DFT results

Calculations on the bcc Mo(110) / 7 atomic planes of bcc W(110) / bcc Mo(110) junction (listed from the bottom up, strained by up to 0.4%, close-packed rows parallel) with LAK + Landauer transport (remark: the same calculation in r2SCAN missed its lab check on sharp joins of pure metals; an idealized interface) yield a specific resistance of 0.666 fΩ m², a mean electron reflectance of 42.3 % and a Landauer conductance per unit area of 0.6348 ×10¹⁵ S/m².
With transition-state theory on HSE06-D3(BJ)//r2SCAN+rVV10, we obtain for the reaction O-[C6H11]* + Ru(EtCp)2 → O-Ru(EtCp)* + [C6H11]EtCp (Ru(EtCp)2 = bis(ethylcyclopentadienyl)ruthenium) at a full inhibitor layer of 3-hexyne (bound by hexyne + H* → C6H11*; 2.5 per nm²), less one molecule per cell, on amorphous HfO2 with 6.7 OH per nm² (1.19 nm² cell, gas at 10 Pa) (remark: not checked against measurements; crowded by its periodic images; one patch of a glass that a learned potential made; with estimated vibrations) a log₁₀ of the net reaction rate per surface site (s⁻¹) at 150 °C, side reactions ignored of -34.6, a log₁₀ of the net reaction rate per surface site (s⁻¹) at 250 °C, side reactions ignored of -28.4 and a log₁₀ of the net reaction rate per surface site (s⁻¹) at 350 °C, side reactions ignored of -24.1.
Calculations on an O atom (bonded to 2 Al at 1.73 to 1.78 Å and 1 Zn at 1.91 Å; 2.9 Å from the defect's centre; 0.8 Å into the amorphous Al2O3 from the interface) at an O vacancy with added 2 H (charge +2; 0.1 Å into the amorphous Al2O3 from the interface) in a stack of bilayer of a-Al$_{2}$O$_{3}$ on top of a-InGaZn$_{4}$O$_{7}$ with r2SCAN ΔSCF on HSE06 geometries (remark: atoms' shifts narrowly missed their lab check; one small model of the interface; includes a wider rearrangement of the stack; atoms move off their sites) yield a change in the same atom's O 1s binding energy on introducing the defect of 0.75 eV.
With HSE06, we obtain for an In substitutional on B (InB) in Al$_{7}$BN$_{8}$ (No. 8) (alloy with ordered site occupancies) a highest stable defect charge state of 0.00 e.
Calculations on the reaction Ga(acac)3* → Ga vacancy + Ga(acac)3(g) at a top Ga atom (originally bonded to 3 F and 2 O) on fluorinated β-Ga$_{2}$O$_{3}$(010) with 11.6 F/nm² (periodic surface cell, 1.37 nm² in area) with RPBE//r2SCAN+rVV10 (remark: not checked against measurements; a state may be metastable; crowded by its periodic images; the surface is metastable, as it has a lower form) yield a desorption energy of the etching product of -0.97 eV.
With r2SCAN, we obtain for Pt (Fm-3m) (in shear on (001) along [110], other stresses relaxed) (remark: a lower, probably false magnetic state was set aside; past the first instability in r2SCAN) an ε$_{⊥}$ (normal to the slip plane) at shear strain γ = 7% of 1.8 %, an ε$_{⊥}$ (normal to the slip plane) at shear strain γ = 10.5% of 3.4 %, an ε$_{⊥}$ (normal to the slip plane) at shear strain γ = 11.4% of 3.8 %, an ε$_{⊥}$ (normal to the slip plane) at shear strain γ = 12.2% of 4.2 %, an ε$_{⊥}$ (normal to the slip plane) at shear strain γ = 14% of 5.1 % and an ε$_{⊥}$ (normal to the slip plane) at shear strain γ = 15.8% of 5.9 %.
With HSE06 on r2SCAN geometries, we obtain for an In atom (bonded to 5 O; 3.06 Å from the defect) at interstitial H (charge +1; as a hydroxyl; nearest metals In at 2.6 Å, Zn at 2.7 Å, In at 2.8 Å, Ga at 3.0 Å and In at 3.1 Å) in low-density a-InGaZnO$_{4}$ (ρ = 5.53 g/cm³) (remark: such values missed their lab check, which had only other elements; a learned potential made the glass) a quadrupole coupling constant C_Q of ¹¹⁵In of -245 MHz.
Calculations on the reaction SiHCl3(g) + H* → SiHCl2* + HCl(g) (exchange with a surface group; the two bonds swap partners) at a surface Ge atom next to Si on H-covered Si(001)-2×1 (slab model with a 2.36 nm² lateral cell) with ωB97M-V//r2SCAN+rVV10 with a CCSD(T) cluster correction (remark: not checked against measurements) yield an activation barrier from the adsorbed state of 2.00 eV, a transition state energy with respect to the isolated reactants of 1.67 eV, a barrier for the back reaction of the adsorbed products of 1.47 eV and an overall energy barrier including desorption (largest rise from any state to a later one) of 2.00 eV.
With BEEF-vdW on rescaled rev-vdW-DF2 geometries, we obtain for Rh(111) with one Rh atom 4.3 Å below the surface replaced by Sb (remark: the same calculation in rev-vdW-DF2 missed its lab check on pure metals) an E$_{form}$(Sb_Rh) with respect to SbH$_{3}$(g) − 3/2 H$_{2}$(g) and solid Rh of -1.78 eV.
Calculations on the reaction H(g) + CH3* → CH4(g) (abstraction by a radical) at a surface Si atom on otherwise H-passivated 4H-SiC(0001) (neighbouring Si site occupied by H, cell area 0.98 nm²) with r2SCAN+rVV10 yield a d(H–C) at the TS (bond formed) of 1.49 Å, a R(Si-C) in the transition-state geometry, bond broken of 2.17 Å and a lower limit of the transition-state imaginary frequency of 1263 1/cm.
Calculations on the reaction SiMe3(NHSiMe3) → SiMe3* + NHSiMe3* (SiMe3(NHSiMe3) = hexamethyldisilazane) on bare Mo(110) (1.12 nm² cell) with rev-vdW-DF2//r2SCAN+rVV10 (remark: not checked against measurements) yield a reaction energy before product desorption, relative to the separated reactants of -2.16 eV.
With rev-vdW-DF2//r2SCAN+rVV10, we obtain for the reaction Mo(NtBu)2(NMe2)* + H2 → MoH(NtBu)2* + HNMe2 on O-bound bis(tert-butylimido)(dimethylamido)molybdenum fragment from the reaction of Mo(NtBu)2(NMe2)2 with surface O-H (byproduct HNMe2) on amorphous Al$_{2}$O$_{3}$ having 7.2 OH per nm² (2.22 nm² of surface per supercell) (remark: not checked against measurements; one patch of a glass that a learned potential made; the precursor's own reaction is doubtful; the slab has a lower form) an E$_{a}$ from the adsorbed state of 1.29 eV, a TS energy relative to separated reactants of 1.21 eV, a reaction energy before product desorption, relative to the separated reactants of 0.17 eV, a reaction energy to the fully separated products, referenced to the separated reactants of 1.30 eV and a by-product desorption energy of 1.13 eV.
With B3LYP-D4/C-PCM with 12 explicit outer waters, we obtain for aqueous [MnCl2(H2O)4]⁺ (octahedral, quintet) an average Mn–Cl bond length of 2.300 Å, an average Mn–OH₂ bond length of 2.117 Å, a number of hydrogen bonds accepted from the solute by outer-shell water molecules of 8 and a number of H-bonds accepted by the solute from the outer waters of 2.
With ωB97X-D3(BJ), we obtain for gaseous AgCl(NH3)⁻ (doublet, in loosely held pieces, anion of: amminechlorosilver) a net atomic charge of silver in the Hirshfeld scheme of -0.33 e, a net atomic charge of chlorine in the Hirshfeld scheme of -0.57 e, a Hirshfeld spin population on the Ag atom of 0.90 and a Hirshfeld spin population on the Cl atom of 0.07.
With rev-vdW-DF2, we obtain for the elementary step CH$_{2}$C(C)CHC* → CH$_{2}$CCHC* + C* over Ru(0001) in the presence of 9.8 preadsorbed O* per nm² (slab area 1.02 × 10⁻¹⁴ cm² per cell) (remark: this method missed its lab check on clean surfaces' barriers; the layer rearranges into a higher form than its reference, and a lower one may exist; the barrier may be too high, as the path starts above the reactants' lowest state) an activation barrier relative to the adsorbed reactant of 1.98 eV and an E$_{a}$,rev (from separately adsorbed products) of 0.94 eV.
Calculations on a (111) superlattice of rock-salt SrO and BaO (1 and 1 cation planes in turn, stress-free) with LDA (remark: not checked against measurements) yield an energy relative to 0.5 rock-salt SrO + 0.5 rock-salt BaO of 41.7 meV per formula unit.
With rev-vdW-DF2, we obtain for Pt interstitial within a freestanding 1T-PtSe$_{2}$ monolayer (remark: the same atoms are lower as another defect; such values missed their lab check) a (+1/0) charge transition level above the VBM of 0.12 eV, a donor ionization energy (+1/0) of 1.18 eV, a (+1/0) charge transition level relative to the vacuum level of -5.74 eV, an acceptor ionization energy (0/−1) of 1.37 eV, a (0/−1) charge transition level below the CBM of -0.07 eV and a (0/-1) charge transition level relative to the vacuum level of -4.49 eV.
Calculations on the reaction AlH(Cp)* → Al(Cp)* + H* on Al/Co-terminated CoAl(110) with harmonic transition-state theory on optB88-vdW//rev-vdW-DF2 (remark: the same calculation in rev-vdW-DF2 missed its lab check on barriers) yield a lg(k$_{fwd}$/s⁻¹) at 200 °C of 12.8, a lg(k$_{fwd}$/s⁻¹) at 300 °C of 12.8, a lg(k$_{fwd}$/s⁻¹) at 400 °C of 12.9 and a log10 of the backward rate constant in site⁻¹ s⁻¹ at 300 °C and unit coverages of 6.5.
Calculations on a neutral P atom interacting with a neutral Ru atom in vacuum (lowest-energy state found, classical scattering from the repulsive branch, as a function of c.m. collision energy) with scalar-relativistic ωB97M-V (remark: not checked against measurements) yield a transport cross section at 100 eV of 3.62 Å², a transport cross section at 300 eV of 2.29 Å², a transport cross section at 1000 eV of 1.16 Å² and a transport cross section at 3000 eV of 0.561 Å².
Calculations on interstitial F in TaN (P-6m2) (most stable site, F next to 3 Ta and 6 N, F taken from F2 gas) with r2SCAN (remark: not checked against measurements) yield an E$_{sol}$ (no ZPE) of 0.87 eV and a zero-point-corrected energy of solution ΔE$_{sol}$ of 0.95 eV.
Calculations on the ligand transfer F* + BCl3 → Cl* + BFCl2, which hands Cl to a top In atom (originally bonded to 6 F) on InF3(01-12) (1.17 nm² cell) with transition-state theory on RPBE//r2SCAN+rVV10 (remark: r2SCAN+rVV10 missed its lab check on barriers; a lower path may exist; the saddle may be that of another motion) yield a log10(rate/s⁻¹) per free site, from the gas at 1 Torr and 150 °C of -3.4, a log10(rate/s⁻¹) per free site, from the gas at 1 Torr and 250 °C of -2.5 and a log10(rate/s⁻¹) per free site, from the gas at 1 Torr and 350 °C of -1.8.
With r2SCAN+SOC, we obtain for intermetallic ScNi$_{4}$Sn (No. 216) (crystal structure from r2SCAN) a resistivity–mean free path product, constant-λ approximation of 15.0 ×10⁻¹⁶ Ω m².
Calculations on the reaction HF + Si(OH)$_{3}$(CH$_{2}$CH$_{2}$SiH$_{3}$) → SiH$_{3}$(CH$_{2}$CH$_{3}$) + SiF(OH)$_{3}$ in aqueous solution (1 M undissociated species in pure water, implicit solvent only) with LC-ωPBE-D3(BJ)/SMD//B3LYP-D4 (remark: checked against only a few measurements; the continuum hydrates HF too weakly) yield a reaction free energy at 25 °C of -135.8 kJ/mol.
Calculations on an O atom (bonded to 2 Ga and 1 Zn; 3.46 Å from the defect) at interstitial H (charge -1; as a hydroxyl; nearest metals Ga at 2.4 Å, Ga at 2.4 Å, Zn at 2.9 Å, Ga at 2.9 Å and Ga at 3.3 Å) in amorphous Ga-Zn-O with Ga:Zn = 5:1 with HSE06 on r2SCAN geometries (remark: such values missed their lab check; a learned potential made the glass; metals trap two of the electrons, and in HSE06 such forms are almost never as stable as charge +1) yield a ¹⁷O quadrupole coupling constant (C_Q) of 6.06 MHz.